- Ra2CeAg5S6 (C2/m): r²SCAN electron density of states mass 1.0 m_e, effective density of conduction states at 300 K 2.6e+19 per cm³, distance to the next conduction band of its spin 0.09 eV, hole density of states mass 22 m_e, effective density of valence states at 300 K 2.5e+21 per cm³, distance to the next valence band of its spin 0.89 eV
- Pb2TlLiBr6 (R3, no. 146): r2SCAN+rVV10 field gradient Vzz (Li) 0.00 ×10²¹ V/m², field gradient Vzz (Tl) 4.34 ×10²¹ V/m², field gradient's asymmetry (Tl) 0.00
- PtIrMg6Sr2 (Fm-3m, no. 225): r²SCAN interband ε2 (0.5 eV) 21, interband ε2 (0.75 eV) 28, interband ε2 (1 eV) 8.8, interband ε2 (1.25 eV) 6.8, interband ε2 (1.5 eV) 7.4, interband ε2 (2 eV) 16
- SrAu5Si2Bi (P4/mmm, no. 123): r²SCAN absorption of a small sphere in water (400 to 700 nm) 15 μm²/μm³, absorption of a small sphere in water (700 to 1350 nm) 6.8 μm²/μm³
- GdC6N9 (Cmcm): r²SCAN shear modulus 15.3 GPa, Young's modulus 39.3 GPa, Poisson ratio 0.29, density 2.59 g/cm³, hydrostatic bulk modulus 19.9 GPa, universal anisotropy index 3.7
- Ba3Ni (Cmcm): r2SCAN+rVV10 field gradient Vzz (Ni) -5.03 ×10²¹ V/m², field gradient's asymmetry (Ni) 0.41, quadrupole coupling size (Ni) 19.7 MHz, highest NQR line (Ni) 10.1 MHz
- CuTeSeCl (P21/c): r2SCAN+rVV10 shifted to the HSE06 gap refractive index at 589 nm (along b) 3.19, refractive index at 589 nm (at 14° from c) 3.26, refractive index at 589 nm (at 14° from a) 3.90
- KMoH2Br8 (P-1): r2SCAN+U+rVV10 volume 28.7 Å³/atom
- Nb2CrS6 (C2/m, no. 12): r2SCAN+rVV10 site moments (Cr) 2.52 μB, site moments (Nb) -0.07 μB
- Ga3CoHf3Ge2 (P-62m, no. 189): r²SCAN volume 16.5 Å³/atom
- C15H16N2O6 (P21, no. 4): r2SCAN+rVV10 electrons per atom (filled shells, C 2p) 2.6, band centre from the valence band top (filled shells, C 2p) -5.10 eV, electrons per atom (filled shells, H 1s) 0.7, band centre from the valence band top (filled shells, H 1s) -5.38 eV, electrons per atom (filled shells, O 2p) 4.5, band centre from the valence band top (filled shells, O 2p) -3.83 eV
- Ga3Ir (P42/mnm, no. 136): GW (G₀W₀@HSE06) quasiparticle weight at valence top 0.77, quasiparticle weight at conduction bottom 0.76